Computed values

formula	theory	remark	activation barrier from the adsorbed reactant [eV]	energy of the transition state relative to the gas-phase reactant [eV]
the reaction Ti(N(CH3)2)3(Cp)* → Ti(CH3NCH2)(N(CH3)2)2(Cp)* + H* on Si-terminated C54-TiSi2(111)	r2SCAN+rVV10//rev-vdW-DF2	the same calculation in rev-vdW-DF2 missed its lab check; the barrier may be too low, as DFT didn't follow the whole path	1.12	-0.24